According to r2SCAN ΔSCF on r2SCAN+rVV10 geometries, an I atom (bonded to C, and to 2 W of the surface) of intact adsorbed EtI on bare W(110) (coverage 0.88 per nm²) (remark: its lab check passed, but had no case like this; at best metastable, as a reacted form is lower) has a BE(I 3d5/2) relative to the Fermi edge with single-line experimental calibration of 620.80 eV. According to HSE06 ΔSCF on r2SCAN+rVV10 geometries, an I atom (bonded to Si, and to Ga of the surface; one of 2 alike) of intact adsorbed SiH2I2 on bare GaN(10-10) surface (adsorbate coverage of 1.01 per nm²) (remark: its lab check passed, but had no case like this; at best metastable, as a reacted form is lower) has an EB(I 3d5/2) (adsorbate-free surface E_vac = 0, calibrated to one experimental line) of 626.44 eV. At the r2SCAN ΔSCF on r2SCAN+rVV10 geometries level, an I atom (bonded to Hf; one of 2 alike) of intact adsorbed HfI4 on hydroxylated monoclinic ZrO2 (-111) facet with 4.5 μ-OH groups per nm² (adsorbate coverage of 0.75 per nm²) (remark: its lab check passed, but had no case like this; a bond of the surface opens) shows an EB(I 3d5/2) (adsorbate-free surface E_vac = 0, calibrated to one experimental line) of 623.34 eV.